Calculated properties

compound & space group & system & theory & remark & result \\
\hline
Er-doped polar orthorhombic Hf$_{0.5}$Zr$_{0.5}$O$_{2}$ (Pca2₁) with Er on 6.25% of cation sites and charge-compensating vacancies on 1.56% of O sites & - & (001) film at -2% biaxial strain, one quasi-random Hf15Zr15Er2O63 cell, uniform polarization reversal with oxygen crossing the cation planes, through Pbcm & r²SCAN+rVV10 & not checked against measurements & switching barrier 133.4 meV per formula unit; energy of the reversed state relative to the start, with the dopants left in place 2.6 meV per formula unit; spontaneous polarization (half the charge switched along c) 65.7 μC/cm² \\
α-Ga$_{2}$O$_{3}$ in space group R-3c with Ta on 1.56% of its Ga sites, N(Ta) = 6.5×10²⁰ cm⁻³ & - & periodic array of neutral dopants, at the undoped r2SCAN lattice, site symmetry 1, no spin-orbit coupling & LAK on r²SCAN geometries & not checked against measurements; another form is close in energy, and other methods may prefer it & Fermi level above the conduction band edge (undoped host with as many electrons in rigid bands) 0.864 eV; density of states at the Fermi level (undoped host with as many electrons in rigid bands) 1.3e+21 per eV per cm³ \\
ruthenium incorporated on the molybdenum sublattice at the [1$\bar{1}$0]-axis (112) symmetric tilt grain boundary of C11b-phase MoSi$_{2}$ & - & 4.89 solute atoms per nm² & r²SCAN + Landauer transport & this method missed its lab check on pure metals' clean boundaries; the functionals differ widely on the added resistance; may not be converged; sensitive to the cell, as the crystal has few channels & specific resistance added to the clean boundary's 15.3 fΩ m²; specific resistance 30.2 fΩ m²; mean electron reflection probability 79.7 %; Landauer conductance per area 0.02643 ×10¹⁵ S/m² \\
gas-phase protolysis WH2Cp2 + (CH3)3CNH2 → WH((CH3)3CNH)Cp2 + H2 & - & - & transition-state theory with Eckart tunneling on PW6B95-D3(BJ)//ωB97X-D3(BJ) & the same calculation in ωB97M-V missed its lab check on rates & log10 of the rate constant in cm³ molecule⁻¹ s⁻¹ (100 °C, high-pressure limit) -52.8; log10 of the rate constant in cm³ molecule⁻¹ s⁻¹ (200 °C, high-pressure limit) -44.9; log10 of the rate constant in cm³ molecule⁻¹ s⁻¹ (300 °C, high-pressure limit) -39.7; log10 of the rate constant in cm³ molecule⁻¹ s⁻¹ (400 °C, high-pressure limit) -36.0 \\
cubic cobalt monosilicide & #198 & V_Si–S complex, S next to 7 Co and 6 Si & r2SCAN & not checked against measurements; the small cell strains the interstitial, raising its energy & binding energy of interstitial S to the vacancy (positive if they attract, without zero-point energy) 7.44 eV; binding energy of interstitial S to the vacancy (positive if they attract, with zero-point energy) 7.47 eV \\
cubic diamond (carbon) & - & substitutional osmium, charge +1, spin 1/2, about D2d symmetry, nucleus: C with 4 C at 1.53 to 1.55 Å, 3.93 Å from the atom with the most spin, mean of 4 alike & PBEsol on HSE06 geometries & not a gapped ground state in this method & isotropic ¹³C hyperfine coupling a 3.39 MHz; axial ¹³C hyperfine coupling b (A∥ = a + 2b) 0.82 MHz; net spin on the atom (in its Voronoi cell) 0.007 electrons \\
Q³ α-cristobalite SiO$_{2}$(101) surface (4.9 SiOH nm⁻²) & - & band of the Si-O stretch of O bonded to Mo and Si (mixed with the Mo-O stretch of O bonded to Mo and Si; one mode per cell) at the reacting site after the step O-MoCl4* + BEt3 → O-MoEtCl3* + BEt2Cl (earlier: MoCl5 binds at O-H and loses Cl as HCl), 1.6 nm² cell & PBEsol & the product may have lower forms & mean length of the stretching bonds 1.659 Å \\
amorphous In-Ga-Zn-O (In:Ga:Zn = 3:1:1) & - & O atom (bonded to 2 In and 2 Zn; 2.75 Å from the defect) at interstitial H (charge -1; as H on metal; nearest metals Zn at 1.6 Å, In at 1.9 Å, In at 3.0 Å, In at 3.4 Å and In at 3.5 Å) & HSE06 on r²SCAN geometries & such values missed their lab check; a learned potential made the glass; usually not the lowest form at this charge & quadrupole coupling C_Q of ¹⁷O 2.22 MHz \\
dissociation of adsorbed CH$_{3}$CH(CH$_{3}$)OH into adsorbed CH$_{3}$CH(CH$_{3}$)O and H on CO-precovered Ir(111) (7.8 CO per nm²) & - & 1.03 nm² cell & rev-vdW-DF2 & this method missed its lab check on clean surfaces' barriers; the layer rearranges into a higher form than its reference, and a lower one may exist; any barrier to entering the layer is left out & energy of the transition state relative to the gas-phase reactant 0.26 eV \\
orthorhombic germanium selenide & - & cadmium at the germanium position & r²SCAN+rVV10 with HSE06 band edges & a charge may not be stable & zero phonon line (hole capture at charge -1) 1.04 eV \\
third intermediate in the aqueous cleavage of the Si-O bond of Si(OH)3-OSi(CH3)3 (a cluster model of a silylated oxide or low-k film) by HF with H3O⁺ & - & 3 further explicit waters, etchant at 1 mol/L, its parts already together, associative path; at this point: adduct & ωB97M-V/SMD//B3LYP-D4 & - & Si-O Wiberg bond order (bond to the leaving group) 0.40; intrinsic atomic orbital charge on the central Si 1.93 e; intrinsic atomic orbital charge on the leaving O -0.81 e; Si-F Wiberg bond order (new bond) 0.52 \\
(001)-oriented polar orthorhombic HfO$_{2}$ (space group Pca2_1) between short-circuited titanium-terminated TiN(111) electrodes & - & 10 cation planes thick, rock-salt TiN strained to fit the film, abrupt single-domain model, polarization counted from cubic fluorite, planes counted from the interface that the polarization points away from & r²SCAN+rVV10 & not checked against measurements & mean cation Bader charge in cation plane 1 2.18 e; mean cation Bader charge in cation plane 2 2.65 e; mean cation Bader charge in cation plane 3 2.65 e; mean cation Bader charge in cation plane 4 2.66 e; mean cation Bader charge in cation plane 5 2.66 e; mean cation Bader charge in cation plane 6 2.66 e \\
thermal ALD of RuAl on Al-terminated RuAl(100) from Ru(acac)2(CO)2, then Al(N(CH3)2)3, then H2 & - & doses: 10 Pa for 2 s then 100 Pa for 10 s then 100 Pa for 10 s, with 5 s purges, acac: acetylacetonate & a mean-field microkinetic model on RPBE//rev-vdW-DF2 (worse than guessing on published processes) & this model missed its lab check; the precursor already loosens a ligand as it lands; the model has no sink for the precursor's carbon, so any that stays limits growth; saturation is unsure, as dense layers rebuild the surface; no growth of RuAl, with solid C favoured; that may be false, as this functional puts deposition too far uphill; the co-reactant alone keeps depositing its own metal & net Al growth per cycle (400 °C) -0.035 atoms/nm² \\
adsorbate-free Pt (111) facet & - & F atom (bonded to Pt of the surface; F-surface Pt 2.03 Å) of reacted ClF3 (split into ClF (on Pt) and 2 × F (on Pt)), coverage 0.94 per nm² & r²SCAN+rVV10 & other products may be lower & height above the adsorbate-free surface's top heavy atom 2.0 Å \\
cubic titanium carbide & #225 & interstitial oxygen (O$_{i}$) diffusion, at rest O takes a site of C and pushes that atom out, at the highest saddle for diffusion in three dimensions, O next to 4 C and 4 Ti & r2SCAN & - & shortest O-C distance 1.91 Å; shortest O-Ti distance 1.93 Å; distance of O from the nearest ideal C site 1.70 Å; length of O's hop 0.81 Å \\
amorphous Ga-Zn mixed oxide with a molar Ga-to-Zn ratio of 2:1 & - & Ga atom (neighbours O at 1.81, 1.82 and 1.86 Å; H at 1.67 Å; nearest metal Ga at 3.12 Å; 1.67 Å from the defect) at an O vacancy holding two H (charge 0; as two H on metals; the missing O was bonded to 3 Ga; nearest metals Ga at 1.8 Å, Ga at 2.1 Å, Ga at 2.2 Å, Zn at 3.4 Å and Ga at 3.5 Å) & r²SCAN ΔSCF & not checked against measurements; a learned potential made the glass & core-level Ga 2p binding-energy shift (relative to its element's mean in the defect-free film) 0.42 eV \\
orthorhombic titanium monosilicide & #62 & interstitial vanadium diffusion, axes b < c < a & PBEsol on r²SCAN geometries & not checked against measurements & migration barrier (along [010]) 0.49 eV; migration barrier (in all three dimensions) 0.68 eV; solution energy at the highest saddle (against bulk V) 4.89 eV \\
gaseous CClI & - & name: chloroiodomethylene & binary-encounter-Bethe (BEB) theory on G0W0 levels//ωB97X-D3(BJ) & this method missed its lab check & peak total electron-impact ionization cross section 10.7 Å² \\
amorphous Ga-Zn oxide (Ga:Zn = 5:1) & - & Zn atom (bonded to 4 O; 3.08 Å from the defect) at interstitial H (charge -1; as a hydroxyl; nearest metals Ga at 2.3 Å, Ga at 2.4 Å, Ga at 2.6 Å, Ga at 2.7 Å and Zn at 3.1 Å) & r2SCAN & such values missed their lab check; a learned potential made the glass; metals trap two of the electrons & quadrupole coupling C_Q of ⁶⁷Zn -19.6 MHz; field-gradient asymmetry η 0.69 \\
third transition state in the aqueous cleavage of the Si-N bond of Si(NH2)2-NH in the ring Si(NH2)2NH(SiH2NH)3 (a cluster model of silicon nitride) by H3PO4 & - & 3 further explicit waters, etchant at 1 mol/L, associative path; at this point: Si-N breaks & B3LYP-D4/C-PCM & - & Si-N distance (bond to the leaving group) 2.722 Å; magnitude of the imaginary frequency 80 cm-1 \\
[Mn(C$_{2}$H$_{4}$NO$_{2}$)$_{2}$(H$_{2}$O)$_{2}$] dissolved in water & - & distorted octahedral, sextet, ligand bound by 2 amine N and 2 carboxyl O; ligand, in any protonation state: glycinate & B3LYP-D4/C-PCM with no outer waters & - & highest harmonic wavenumber 3835 cm-1 \\
the reaction AlCl2I* → AlCl2* + I* on Al-terminated Ni2Al3(10-11) & - & - & harmonic transition-state theory on RPBE//rev-vdW-DF2 & - & log10 of the forward rate constant in s⁻¹ (200 °C) 10.0; log10 of the forward rate constant in s⁻¹ (300 °C) 10.5; log10 of the forward rate constant in s⁻¹ (400 °C) 10.9; log10 of the backward rate constant in s⁻¹ (300 °C, per site at unit coverages) 8.9; log10 of the reaction probability per collision from the gas (300 °C) 0.0 \\
solid Cr(C12H20N)2 (C12H20N has SMILES CC(C)(C)c1ccc(C(C)(C)C)[n-]1) & - & molecular crystal, space group P-421c, 4 formula units per primitive cell & PBE0-D4//rev-vdW-DF2 & the same calculation in rev-vdW-DF2 missed its lab check on differences between like compounds & static sublimation energy (no vibrations) 107.9 kJ/mol; sublimation enthalpy at 298 K (estimated as the static energy minus 2RT) 102.9 kJ/mol; D4 dispersion part of the static sublimation energy 128.5 kJ/mol \\
polar orthorhombic (Pca21) HfO$_{2}$ with N on 3.12% of the anion sites and H on 3.12% of the anion sites & - & stress-free, Hf32O60N2H2 cell & HSE06 & not checked against measurements & Hill bulk modulus 222 GPa; Hill shear modulus 116 GPa \\